Formula & Symmetry & Method & Result \\
\hline
orthorhombic Fe4Ni & Fmmm & r2SCAN meta-GGA & Fe 3d orbital occupancy per atom 6.8; occupied Fe 3d band center relative to the Fermi level -2.48 eV; Ni 3d orbital occupancy per atom 8.8; occupied Ni 3d band center relative to the Fermi level -2.34 eV \\
tetragonal CoRu2Ga3 & P4/mmm & r2SCAN meta-GGA & Co 3d orbital occupancy per atom 8.0; occupied Co 3d band center relative to the Fermi level -1.66 eV; Ru 4d orbital occupancy per atom 7.5; occupied Ru 4d band center relative to the Fermi level -2.09 eV; Ga 4s orbital occupancy per atom 1.0; occupied Ga 4s band center relative to the Fermi level -7.54 eV \\
Ca2MgPtAl3Ge2 & Amm2 & r2SCAN meta-GGA & Pt 5d orbital occupancy per atom 9.1; occupied Pt 5d band center relative to the Fermi level -3.71 eV; Al 3p orbital occupancy per atom 2.4; occupied Al 3p band center relative to the Fermi level -3.31 eV; Ge 4s orbital occupancy per atom 1.5; occupied Ge 4s band center relative to the Fermi level -8.33 eV \\
monoclinic Si(PO4)(OH) & C2/c & r2SCAN meta-GGA & H 1s orbital occupancy per atom 0.3; occupied H 1s band center relative to the valence band maximum -6.63 eV; Si 3p orbital occupancy per atom 1.0; occupied Si 3p band center relative to the valence band maximum -6.90 eV; P 3p orbital occupancy per atom 1.1; occupied P 3p band center relative to the valence band maximum -6.04 eV \\